Calculated properties

gas-phase ion-pair formation e⁻ + Ru(chd)(CO)3 → Ru(chd)(CO)2⁻ + CO⁺ + e⁻, chd: 1,3-cyclohexadiene by ωB97M-V//ωB97X-D3(BJ) (remark: not checked against measurements) -> thermochemical threshold energy at 0 K 14.71 eV
the gas-phase dissociative electron attachment e⁻ + BH2(SiH3) → BH(SiH3)⁻ + H by r²SCAN-D4//ωB97X-D3(BJ) (remark: not checked against measurements) -> thermochemical threshold energy at 0 K 2.90 eV
dissociative electron capture by gaseous N2H to give NH⁻ and atomic nitrogen, parent molecule: diazenyl radical by ωB97M-V//ωB97X-D3(BJ) (remark: not checked against measurements; the neutral has a lower form) -> thermochemical threshold energy at 0 K 5.75 eV
dissociative electron ionisation of an isolated Ti(SH)2 molecule into Ti(SH)⁺, neutral SH and 2 outgoing electrons by CCSD(T)//ωB97X-D3(BJ) (remark: not checked against measurements) -> thermochemical threshold energy at 0 K 10.55 eV
dissociative electron ionisation of an isolated Si(SiCl3)Cl molecule into SiCl⁺, neutral SiCl3 and 2 outgoing electrons by r²SCAN-D4//ωB97X-D3(BJ) (remark: not checked against measurements) -> thermochemical threshold energy at 0 K 9.82 eV
gas-phase dissociative ionization e⁻ + ZnEt(OtBu) → ZnEt + OtBu⁺ (rearranged) + 2 e⁻ by PBE0-D3(BJ)//ωB97X-D3(BJ) (remark: not checked against measurements) -> thermochemical threshold energy at 0 K 9.50 eV
gas-phase dissociative electron attachment e⁻ + SiH2(NMe2) → SiH(NMe2) + H⁻ by PBE0-D3(BJ)//ωB97X-D3(BJ) (remark: not checked against measurements) -> thermochemical threshold energy at 0 K 1.64 eV
gas-phase electron-impact dissociative ionization Rh(NH2)3 + e⁻ → NH2⁺ + Rh(NH2)2 + 2e⁻ by B2GP-PLYP-D3(BJ)//ωB97X-D3(BJ) (remark: not checked against measurements) -> thermochemical threshold energy at 0 K 14.13 eV
gas-phase dissociative ionization e⁻ + GaH(OMe)2 → GaH(OMe)⁺ + OCH3 + 2 e⁻ by B2GP-PLYP-D3(BJ)//ωB97X-D3(BJ) (remark: not checked against measurements) -> thermochemical threshold energy at 0 K 10.93 eV
electron-impact cracking of SbH2Cl gas to SbHCl⁺ + H + 2e⁻ by CCSD(T)//ωB97X-D3(BJ) (remark: not checked against measurements) -> thermochemical threshold energy at 0 K 11.12 eV
Cl⁺ fragment ion production via e⁻ + CuCl2 → CuCl + Cl⁺ + 2e⁻ in the gas phase by CCSD(T)//ωB97X-D3(BJ) (remark: not checked against measurements) -> thermochemical threshold energy at 0 K 15.38 eV
the gas-phase dissociative electron attachment e⁻ + TiHF → TiH⁻ + F by r²SCAN-D4//ωB97X-D3(BJ) (remark: not checked against measurements) -> thermochemical threshold energy at 0 K 5.78 eV
gas-phase dissociative ionization e⁻ + SiCl4(NHMe2) → SiCl4 + HNMe2⁺ + 2 e⁻ by PBE0-D3(BJ)//ωB97X-D3(BJ) (remark: not checked against measurements) -> thermochemical threshold energy at 0 K 8.24 eV
dissociative electron capture by gaseous IrHCl2 to give IrCl2⁻ and atomic hydrogen by PBE0-D3(BJ)//ωB97X-D3(BJ) (remark: not checked against measurements) -> thermochemical threshold energy at 0 K -0.24 eV
dissociative electron ionisation of an isolated TaCl2(NH2) molecule into TaCl2⁺, neutral NH2 and 2 outgoing electrons by CCSD(T)//ωB97X-D3(BJ) (remark: not checked against measurements; a ground state's spin is unsure) -> thermochemical threshold energy at 0 K 12.21 eV
the gas-phase dissociative ionization e⁻ + WF5(NCO) → WF4(NCO) + F⁺ + 2 e⁻ by ωB97M-V//ωB97X-D3(BJ) (remark: not checked against measurements) -> thermochemical threshold energy at 0 K 22.11 eV
gas-phase dissociative electron attachment e⁻ + SiMe2Br2 → SiMeBr2 + CH3⁻ by PBE0-D3(BJ)//ωB97X-D3(BJ) (remark: not checked against measurements) -> thermochemical threshold energy at 0 K 3.82 eV
the gas-phase dissociative electron attachment e⁻ + GeFBr3 → GeBr3⁻ + F by CCSD(T)//ωB97X-D3(BJ) (remark: not checked against measurements) -> thermochemical threshold energy at 0 K 1.19 eV
electron-impact cracking of SnCl(OH)2 gas to Sn(OH)2⁺ + Cl + 2e⁻ by PBE0-D3(BJ)//ωB97X-D3(BJ) (remark: not checked against measurements) -> thermochemical threshold energy at 0 K 11.25 eV
reaction SiF2ClI(g) + e⁻ → SiFClI⁺(g) + F⁻(g) + e⁻ by B2GP-PLYP-D3(BJ)//ωB97X-D3(BJ) (remark: not checked against measurements) -> thermochemical threshold energy at 0 K 10.95 eV
dissociative electron ionisation of an isolated MoO2Cl2(AsH3) molecule into MoO2Cl2⁺, neutral AsH3 and 2 outgoing electrons by r²SCAN-D4//ωB97X-D3(BJ) (remark: not checked against measurements) -> thermochemical threshold energy at 0 K 11.39 eV
gas-phase dissociative ionization e⁻ + ZrCpMe2 → ZrMe2 + Cp⁺ + 2 e⁻ by CCSD(T)//ωB97X-D3(BJ) (remark: not checked against measurements; a ground state's spin is unsure) -> thermochemical threshold energy at 0 K 13.15 eV
H⁺ fragment ion production via e⁻ + CHCl2I → CCl2I + H⁺ + 2e⁻ in the gas phase by CCSD(T)//ωB97X-D3(BJ) -> thermochemical threshold energy at 0 K 17.52 eV
dissociative electron capture by gaseous GeO2 to give GeO⁻ and atomic oxygen by B2GP-PLYP-D3(BJ)//ωB97X-D3(BJ) (remark: not checked against measurements) -> thermochemical threshold energy at 0 K 2.77 eV
reaction COI2(g) + e⁻ → CI2⁺(g) + O⁻(g) + e⁻ by ωB97M-V//ωB97X-D3(BJ) (remark: not checked against measurements) -> thermochemical threshold energy at 0 K 14.14 eV
gas-phase dissociative ionization e⁻ + BEtCl2 → BEtCl + Cl⁺ + 2 e⁻ by PBE0-D3(BJ)//ωB97X-D3(BJ) (remark: not checked against measurements) -> thermochemical threshold energy at 0 K 18.13 eV
the gas-phase dissociative ionization e⁻ + RuF2Cl2 → RuF2Cl + Cl⁺ + 2 e⁻ by PBE0-D3(BJ)//ωB97X-D3(BJ) (remark: not checked against measurements; a ground state's spin is unsure) -> thermochemical threshold energy at 0 K 15.15 eV
the gas-phase ion-pair formation e⁻ + BCl → B⁺ + Cl⁻ + e⁻ by r²SCAN-D4//ωB97X-D3(BJ) (remark: not checked against measurements) -> thermochemical threshold energy at 0 K 10.45 eV
electron-attachment-induced NH3 loss from gas-phase SnF4(NH3) giving SnF4⁻ by PBE0-D3(BJ)//ωB97X-D3(BJ) (remark: not checked against measurements) -> thermochemical threshold energy at 0 K -1.31 eV
the gas-phase ion-pair formation e⁻ + Al(O)H → AlH⁺ + O⁻ + e⁻ by r²SCAN-D4//ωB97X-D3(BJ) (remark: not checked against measurements) -> thermochemical threshold energy at 0 K 11.94 eV
Cl⁺ fragment ion production via e⁻ + OsOCl2 → OsOCl + Cl⁺ + 2e⁻ in the gas phase by CCSD(T)//ωB97X-D3(BJ) (remark: not checked against measurements; some of this molecule's thresholds have a large triples correction; includes a large, rough spin-orbit shift) -> thermochemical threshold energy at 0 K 16.57 eV
the gas-phase dissociative ionization e⁻ + SiHClBrI → SiClBrI⁺ + H + 2 e⁻ by r²SCAN-D4//ωB97X-D3(BJ) (remark: not checked against measurements) -> thermochemical threshold energy at 0 K 11.12 eV